Simulation summary

[DFT-r2SCAN] α-Al₂O₃, pair made of substitutional Mg on the Al site and interstitial Cu (Mg(Al)–Cuᵢ) (remark: the host may rearrange around Mg_Al–Cu_i(-2); Mg_Al–Cu_i can rearrange into a lower defect; the host may rearrange around Cu_i(-1)): complex binding energy ((Mg(Al)-Cuᵢ)²⁻ from Mg(Al)⁻ + Cuᵢ⁻, > 0 is attractive) = -0.09 eV
[DFT-r2SCAN] monoclinic HfO₂, pair made of substitutional Sc on the Hf site and substitutional W on the Hf site (ScHf–WHf): complex binding energy ((Sc(Hf)-W(Hf))⁺ from Sc(Hf)⁻ + W(Hf)²⁺, > 0 is attractive) = 0.55 eV, complex binding energy ((Sc(Hf)-W(Hf))⁰ from Sc(Hf)⁻ + W(Hf)⁺, > 0 is attractive) = 0.31 eV, complex binding energy ((Sc(Hf)-W(Hf))⁻ from Sc(Hf)⁻ + W(Hf)⁰, > 0 is attractive) = 0.07 eV, complex binding energy ((Sc(Hf)-W(Hf))²⁻ from Sc(Hf)⁻ + W(Hf)⁻, > 0 is attractive) = -0.13 eV
[DFT-r2SCAN] β-Si₃N₄ in P6₃/m, pair made of substitutional B on the Si site and substitutional P on the Si site (BSi–PSi) (remark: some electrons of B_Si–P_Si(-4) may be the host's own; B_Si–P_Si(-4) may not be converged; some electrons of P_Si(-3) may be the host's own): complex binding energy ((B(Si)-P(Si))⁴⁻ from B(Si)⁻ + P(Si)³⁻, > 0 is attractive) = -1.39 eV
[DFT-HSE06] hafnon (HfSiO₄), pair made of substitutional F on the O site and an O-site vacancy (FO–VO) (remark: the host may rearrange around F_O(-1); some electrons of v_O(-3) may be the host's own): complex binding energy (Fermi energy at the conduction band edge, > 0 is attractive) = -0.63 eV